Simulation summary

AcScTe4Tl2 in P2/m, monoclinic / r2SCAN+rVV10 / electron occupation of the 5f subshell per actinium atom: 0.5 / centre of gravity of the occupied Ac 5f states with respect to the top of the valence band: -3.43 eV / electron occupation of the 5s subshell per tellurium atom: 1.7 / centre of gravity of the occupied Te 5s states with respect to the top of the valence band: -11.06 eV / electron occupation of the 5p subshell per tellurium atom: 4.5 / centre of gravity of the occupied Te 5p states with respect to the top of the valence band: -2.58 eV
Zn3O(SO4)2 (zinc oxysulphate) in P21/m, monoclinic / DFT (r2SCAN) / electron occupation of the 3d subshell per zinc atom: 9.9 / centre of gravity of the occupied Zn 3d states with respect to the top of the valence band: -4.29 eV / electron occupation of the 3p subshell per sulfur atom: 1.2 / centre of gravity of the occupied S 3p states with respect to the top of the valence band: -6.74 eV / electron occupation of the 2p subshell per oxygen atom: 5.0 / centre of gravity of the occupied O 2p states with respect to the top of the valence band: -3.42 eV
Ag5Au4Ca2 in Fmmm, orthorhombic / DFT (r2SCAN) / electron occupation of the 4d subshell per silver atom: 9.9 / normalized first moment of the occupied Ag 4d projected density of states about EF: -4.81 eV / electron occupation of the 5d subshell per gold atom: 9.8 / normalized first moment of the occupied Au 5d projected density of states about EF: -4.42 eV
Cu4Ni4Rh in I4/mmm, tetragonal / DFT (r2SCAN) / electron occupation of the 3d subshell per nickel atom: 8.8 / normalized first moment of the occupied Ni 3d projected density of states about EF: -1.88 eV / electron occupation of the 4d subshell per rhodium atom: 8.5 / normalized first moment of the occupied Rh 4d projected density of states about EF: -2.94 eV / electron occupation of the 3d subshell per copper atom: 9.7 / normalized first moment of the occupied Cu 3d projected density of states about EF: -2.99 eV
ClO3PbV in Pnma, orthorhombic / r2SCAN+rVV10 / electron occupation of the 2p subshell per oxygen atom: 4.7 / centre of gravity of the occupied O 2p states with respect to the top of the valence band: -2.58 eV / electron occupation of the 3p subshell per chlorine atom: 5.4 / centre of gravity of the occupied Cl 3p states with respect to the top of the valence band: -1.35 eV
NPtSc2Ti in P4/mmm, tetragonal / DFT (r2SCAN) / electron occupation of the 3d subshell per scandium atom: 1.8 / normalized first moment of the occupied Sc 3d projected density of states about EF: -2.38 eV / electron occupation of the 3d subshell per titanium atom: 2.6 / normalized first moment of the occupied Ti 3d projected density of states about EF: -2.10 eV / electron occupation of the 5d subshell per platinum atom: 9.0 / normalized first moment of the occupied Pt 5d projected density of states about EF: -3.25 eV
Au3La2Rh2 in C2/m, monoclinic / DFT (r2SCAN) / electron occupation of the 5d subshell per gold atom: 9.7 / normalized first moment of the occupied Au 5d projected density of states about EF: -4.60 eV
Ba4Pd4Ga in P42/n / DFT (r2SCAN) / electron occupation of the 4p subshell per gallium atom: 2.5 / normalized first moment of the occupied Ga 4p projected density of states about EF: -2.36 eV
NSi3V5 in P63/mcm, hexagonal / DFT (r2SCAN) / electron occupation of the 3d subshell per vanadium atom: 4.0 / normalized first moment of the occupied V 3d projected density of states about EF: -2.41 eV / electron occupation of the 3p subshell per silicon atom: 3.0 / normalized first moment of the occupied Si 3p projected density of states about EF: -4.02 eV / electron occupation of the 2p subshell per nitrogen atom: 4.0 / normalized first moment of the occupied N 2p projected density of states about EF: -6.01 eV
Sb2TeS5 in Cmcm / r2SCAN+rVV10 / electron occupation of the 3p subshell per sulfur atom: 4.6 / centre of gravity of the occupied S 3p states with respect to the top of the valence band: -2.55 eV
AgBiCa in P63/mmc, hexagonal / r2SCAN+rVV10 / electron occupation of the 4d subshell per silver atom: 9.9 / normalized first moment of the occupied Ag 4d projected density of states about EF: -5.51 eV / electron occupation of the 6s subshell per bismuth atom: 1.8 / normalized first moment of the occupied Bi 6s projected density of states about EF: -11.57 eV / electron occupation of the 6p subshell per bismuth atom: 4.6 / normalized first moment of the occupied Bi 6p projected density of states about EF: -2.77 eV
Fr2S2Te in Cmc21, orthorhombic / r2SCAN+rVV10 / electron occupation of the 5s subshell per tellurium atom: 1.8 / centre of gravity of the occupied Te 5s states with respect to the top of the valence band: -11.21 eV / electron occupation of the 5p subshell per tellurium atom: 3.9 / electron occupation of the 3p subshell per sulfur atom: 4.9 / centre of gravity of the occupied S 3p states with respect to the top of the valence band: -2.01 eV